DFT results

monoclinic PbBiO<sub>5</sub>As (C2/m); the study of doping limits (r²SCAN, against HSE06's band edges); n-type doping limit below the conduction band minimum: 1.30 eV; Fermi-level limit for hole doping, measured upward from the top of the valence band: 2.04 eV
BaLa2O4 (Pnma); r²SCAN+rVV10; volume per atom: 17.6 Å³ per atom